Simulation summary

Ga3Al2 in Fdd2
functional: r2SCAN meta-GGA
Ga 4s projected DOS at the Fermi level (states/eV per Ga atom): 0.092
Ga 4p projected DOS at the Fermi level (states/eV per Ga atom): 0.28
Al 3p projected DOS at the Fermi level (states/eV per Al atom): 0.23

Mg2Pt5B in I4mm
functional: r2SCAN meta-GGA
Pt 5d projected DOS at the Fermi level (states/eV per Pt atom): 0.41
B 2p projected DOS at the Fermi level (states/eV per B atom): 0.15

MgZr3Rh2 in P4mm
functional: r2SCAN meta-GGA
Zr 4d projected DOS at the Fermi level (states/eV per Zr atom): 0.57
Rh 4d projected DOS at the Fermi level (states/eV per Rh atom): 0.45

Cr2Rh3Pt4 in C2/m
functional: r2SCAN meta-GGA
Cr 3d projected DOS at the Fermi level (states/eV per Cr atom): 1.02
Rh 4d projected DOS at the Fermi level (states/eV per Rh atom): 1.39
Pt 5d projected DOS at the Fermi level (states/eV per Pt atom): 0.79

Ta2V2Mo3 in C2/m
functional: r2SCAN meta-GGA
Ta 5d projected DOS at the Fermi level (states/eV per Ta atom): 0.63
V 3d projected DOS at the Fermi level (states/eV per V atom): 1.10
Mo 4d projected DOS at the Fermi level (states/eV per Mo atom): 0.47

La3AgAl3Sn2 in P-62m
functional: r2SCAN meta-GGA
La 5d projected DOS at the Fermi level (states/eV per La atom): 0.64
La 4f projected DOS at the Fermi level (states/eV per La atom): 0.075
Ag 4d projected DOS at the Fermi level (states/eV per Ag atom): 0.11
Al 3p projected DOS at the Fermi level (states/eV per Al atom): 0.25
Sn 5s projected DOS at the Fermi level (states/eV per Sn atom): 0.017
Sn 5p projected DOS at the Fermi level (states/eV per Sn atom): 0.29

Sc11Pd4Ag9 in Cmmm
functional: r2SCAN meta-GGA
Sc 3d projected DOS at the Fermi level (states/eV per Sc atom): 0.98
Pd 4d projected DOS at the Fermi level (states/eV per Pd atom): 0.093
Ag 4d projected DOS at the Fermi level (states/eV per Ag atom): 0.062

CaRu2Sb3 in Cmcm
functional: r2SCAN meta-GGA
Ca 3d projected DOS at the Fermi level (states/eV per Ca atom): 0.24
Ru 4d projected DOS at the Fermi level (states/eV per Ru atom): 0.72
Sb 5s projected DOS at the Fermi level (states/eV per Sb atom): 0.023
Sb 5p projected DOS at the Fermi level (states/eV per Sb atom): 0.32